First-principles data

When a freestanding (011)-oriented HfO2 thin film 8 cation layers thick, cut from the ferroelectric orthorhombic Pca2_1 phase (polar axis c, with 1 × (O replaced by NH) on each face per 37 Å² cell) is calculated with r2SCAN+rVV10 (remark: not checked against measurements; it may have no barrier to the lower form; only metastable), the effective coordination number in cation layer 7 (counted from the polarization's positive face) is 6.5 and the effective coordination number in cation layer 8 (counted from the polarization's positive face) is 5.2.

When monolayer MoS2 with an adsorbed Rh_3 cluster (lowest form found, unreacted with the surface) is calculated with r2SCAN+rVV10 (remark: this method missed its lab check; rests on an intact structure that is metastable against reacting with the surface), the binding energy per atom against isolated adatoms (positive if bound) is 0.54 eV, the energy to detach one atom as an isolated adatom is 0.94 eV, the energy per atom relative to the bulk metal is 2.28 eV and the binding energy per atom against free atoms (positive if bound) is 3.51 eV.

When Os on Al's site in α-Al2O3 (R-3c) (net spin 2 μB at charge +1 and 1 μB at charge 0) is calculated with DFT-r2SCAN (remark: such barriers missed their lab check, and real ones can be far lower), the Marcus capture barrier (hole capture at charge 0) is 0.83 eV.

When an ordered monolayer of the thiol C12H23F3S (R-SH → RS* + ½ H2, R = 12,12,12-trifluorododecyl) on bare Cu(111) surface (4.55 molecules per nm², 1 per cell) is calculated with r2SCAN+rVV10 on rev-vdW-DF2 geometries (remark: this kind of calculation missed its lab check; without the metal adatoms that real thiolates bind; such changes were mostly too negative), the change in work function on coating is 0.06 eV.